{"formula": "KNaPdS2", "sg": "Cmc21", "xc": "PBEsol", "arithmetic mean of the Voigt and Reuss shear moduli [GPa]": 19.07, "Young's modulus (Voigt–Reuss–Hill average) [GPa]": 49.13, "Poisson's ratio (Voigt–Reuss–Hill average)": 0.288, "longitudinal sound velocity v_l (polycrystalline) [km s⁻¹]": 4.260, "shear sound speed (polycrystalline) [km s⁻¹]": 2.325}
{"formula": "(010) monoclinic Ti3C2O surface", "sg": "C2/m", "case": "d_slab = 9.1 Å", "xc": "HSE06", "calculated electronic band gap [eV]": 0.0}
{"formula": "(100) tetragonal TiCoAl surface", "sg": "I4mm", "case": "d_slab = 4.2 Å", "xc": "PBEsol", "calculated electronic band gap [eV]": 0.0}
{"formula": "(010) monoclinic Ni3AgSn2Bi surface", "sg": "Cm", "case": "d_slab = 10.4 Å", "xc": "PBEsol", "surface energy γ [J m⁻²]": 1.0}
{"formula": "cubic ScZrIrAg", "sg": "F-43m", "case": "neutral Zr-site vacancy (V(Zr)), 32-atom supercell", "xc": "r2SCAN", "average nearest-neighbor outward relaxation at the defect site [Å]": -0.435, "max. displacement of host atoms [Å]": 1.039}
{"formula": "triclinic ordered Hf0.5Ti0.5Te3", "sg": "P1", "xc": "SG4", "remark": "doubtful: it includes the strain energy of another functional's geometry", "formation energy from the elements [eV per atom]": -0.6}
{"formula": "tetragonal Ru2CoNiAl4", "sg": "P4/mmm", "case": "neutral Ru-site vacancy (V(Ru)) (site 2 of 2), 32-atom supercell", "xc": "r2SCAN", "remark": "doubtful: the average over energy may be far from the value at the Fermi level itself, and can even change the other way", "N(E) within ~0.4 eV of E_F [states/eV per atom]": 0.298}
{"formula": "rhombohedral NiGaO3", "sg": "R-3", "xc": "HSE06", "magnetic moment per atom [μ_B/atom]": 0.2}
{"formula": "monoclinic In3AlP2As2", "sg": "C2", "case": "neutral Cu in an interstitial position (Cu(i)), 32-atom supercell", "xc": "r2SCAN", "max. displacement of host atoms [Å]": 0.120}
{"formula": "Hg3Zn2Se5", "sg": "Cm", "case": "Bi substituting for Hg (site 2 of 3), 1 in 9", "xc": "HSE06", "calculated maximum bandgap in the neighbourhood of the Fermi energy [eV]": 0.445, "calculated electronic gap between occupied and empty levels [eV]": 0.000}
{"formula": "orthorhombic MgTa2S4", "sg": "Pnnm", "xc": "r2SCAN", "volume [Å³ per atom]": 18}
{"formula": "triclinic PtTeCl2", "sg": "P-1", "case": "2D form, 4-layer-thick film", "xc": "rev-vdW-DF2", "remark": "doubtful", "hole eff. mass (directional harmonic avg.) [m_e]": 0.868}
{"formula": "rhombohedral La6RuIr2Rh", "sg": "R3", "case": "Y-on-La substitution (Y(La)) (site 2 of 2), 1 in every 18 substituted", "xc": "PBEsol", "substitutional energy [eV]": 0.0}
{"formula": "Pb4CdTe5", "sg": "C2/m", "case": "(100) surface, 3.9 Å film", "xc": "MACE-MPA-0 (machine-learned potential)", "surface energy γ [J m⁻²]": 0.2}
{"formula": "trigonal PdAuSb2", "sg": "P-3m1", "xc": "LDA+SOC", "N(E) within ~0.2 eV of E_F [states/eV per atom]": 0.427, "average Fermi velocity [10⁵ m/s]": 7.245}
{"formula": "Sn3Ge13", "sg": "Cm", "case": "neutral Ge vacancy (site 6 of 13), 48-atom cell", "xc": "PBEsol", "N(E) within ~0.4 eV of E_F [states/eV per atom]": 0.185}
{"formula": "trigonal Rb2LiCrI6", "sg": "P-3m1", "xc": "PBEsol", "hole eff. mass (directional harmonic avg.) [m_e]": 0.846, "C11 [GPa]": 24.23, "C12 [GPa]": 8.09, "C13 [GPa]": 2.03, "C33 [GPa]": 18.80, "C44 [GPa]": -0.07}
{"formula": "monoclinic W3S5Te", "sg": "Cm", "xc": "PET-OMat-S+D3(BJ) (machine-learned potential)", "formation energy from the elements [eV per atom]": -0.8}
{"formula": "(110) monoclinic Ti3MoN2 surface", "sg": "C2/m", "case": "d_slab = 11.3 Å", "xc": "HSE06", "remark": "doubtful: it includes the strain energy of another functional's geometry", "surface energy γ [J m⁻²]": 2.6}
{"formula": "monoclinic W4SiSe7", "sg": "Cm", "case": "well-separated dopants", "xc": "r2SCAN", "remark": "doubtful: it includes the strain energy of another functional's geometry", "pair interaction energy (negative = attractive) [eV]": 0.086}
{"formula": "(10-10) trigonal Fe2Co2PtNi surface", "sg": "P-3m1", "case": "d_slab = 10.5 Å", "xc": "HSEsol", "magnetic moment per atom [μ_B/atom]": 1.9}
{"formula": "MnAu2Ag6", "sg": "C2/m", "case": "(001) surface, 12.1 Å film", "xc": "HSE06", "magnetic moment per atom [μ_B/atom]": 0.5}
{"formula": "monoclinic La4GeP2Se", "sg": "P2/m", "case": "neutral interstitial La (La(i)), 32-atom supercell", "xc": "r²SCAN+SOC", "N(E) within ~0.4 eV of E_F [states/eV per atom]": 0.296}
{"formula": "Pb5S2Te3", "sg": "C2/m", "case": "Bi substituting for Te (site 1 of 2), 1 in 9", "xc": "r²SCAN+SOC", "remark": "doubtful: it includes the strain energy of another functional's geometry", "substitutional energy [eV]": 1.5}
{"formula": "cubic TiMnCoSn", "sg": "F-43m", "case": "neutral Mn-on-Co antisite (Mn(Co)), 32-atom supercell", "xc": "r²SCAN+rVV10", "remark": "doubtful: the moment doesn't fit the electron count, so bands are partly filled on this k-mesh", "net spin magnetization integrated over the cell [Bohr magnetons]": 25.38, "maximum local spin moment [Bohr magnetons]": 3.275}
{"formula": "Zr2CrZn", "sg": "P4/mmm", "case": "(110) surface, 11.5 Å film", "xc": "HSE06", "calculated electronic band gap [eV]": 0.0}
{"formula": "CaNi2In2", "sg": "I4/mmm", "case": "(100) surface, 4.3 Å film", "xc": "r2SCAN", "work function [eV]": 3.5}
{"formula": "(100) triclinic CuTa2O6 surface", "sg": "P-1", "case": "d_slab = 14.6 Å", "xc": "r²SCAN+rVV10", "remark": "not the ground state", "maximum local spin moment [Bohr magnetons]": 0.703}
{"formula": "trigonal Ca2PbI6", "sg": "P-31m", "case": "2D form, 2-layer-thick film", "xc": "HISS+SOC", "calculated direct band gap [eV]": 3.591}
{"formula": "(0001) Ni3Ti-type TiPt3 surface", "case": "d_slab = 11.2 Å", "xc": "HSE06", "N(E) within ~0.2 eV of E_F [states/eV per atom]": 0.476}
{"formula": "monoclinic Ti2Nb4N3", "sg": "Cm", "xc": "MVS", "N(E) within ~0.4 eV of E_F [states/eV per atom]": 0.372}
{"formula": "ZrTaRu", "case": "(110) slab, ca. 11 Å thick, outermost ruthenium exchanged for rhodium", "xc": "HSE06", "calculated electronic band gap [eV]": 0.0}